Calculated properties

Formula, Case, Theory, Remark, Internuclear separation of the bonded N–N pair [Å], "Highest defect-mode frequency in the harmonic, fixed-host approximation [cm⁻¹]", ⟨q_Bader⟩ of those N atoms [e]
interstitial N2 molecule in a-InZnO with In:Zn = 5:1, "charge 0, as an N2 molecule, with N bonded to In at 2.53 Å, and N bonded to In at 2.57 Å", r²SCAN, a learned potential made the glass, 1.099, 2317, -0.07
an interstitial N2 molecule in amorphous InGaZnO4 (cooled at 270 K/ps), "charge 0, as an N2 molecule, with N bonded to no metal, and N bonded to no metal", r²SCAN, a learned potential made the glass, 1.093, 2404, -0.03
interstitial N2 molecule in a-InZnO with In:Zn = 2:1, "charge 0, as an N2 molecule, with N bonded to Zn at 2.32 Å, and N bonded to no metal", r²SCAN, a learned potential made the glass, 1.095, 2365, -0.06
interstitial N2 molecule in 2:3:1 amorphous In-Ga-Zn oxide (ratio In:Ga:Zn), "charge 0, as an N2 molecule, with N bonded to Zn at 2.23 Å, and N bonded to no metal", r²SCAN, a learned potential made the glass, 1.099, 2321, -0.06
interstitial N2 molecule in 2:1:2 amorphous In-Ga-Zn oxide (ratio In:Ga:Zn), "charge 0, as an N2 molecule, with N bonded to no metal, and N bonded to Zn at 2.34 Å", r²SCAN, a learned potential made the glass, 1.096, 2351, -0.07
interstitial N2 molecule in 4:2:3 amorphous In-Ga-Zn oxide (ratio In:Ga:Zn), "charge 0, as an N2 molecule, with N bonded to Zn at 2.23 Å, and N bonded to Zn at 2.36 Å", r²SCAN, a learned potential made the glass, 1.099, 2322, -0.07